DFT results

Compound  Symmetry  Theory  Result
FeCoNi2B4  Pmm2, #25  PET-OMat-S (machine-learned potential)  polycrystalline shear modulus in the Voigt-Reuss-Hill approximation 124.4 GPa; polycrystalline Young's modulus (Hill) 323.5 GPa; VRH Poisson's ratio 0.300; longitudinal acoustic velocity (polycrystalline average) 7.771 km s⁻¹; shear sound speed (polycrystalline) 4.156 km s⁻¹; elastic Debye temperature θD 692.9 K
SrMgS2  P4/mmm, #123  AM05  lowest zone-centre optic mode frequency (negative when imaginary) -93.56 cm^-1